DFT results

## Cd3Mg3S5Se (space group No. 156)
r²SCAN results
volume: 24.6 Å³/atom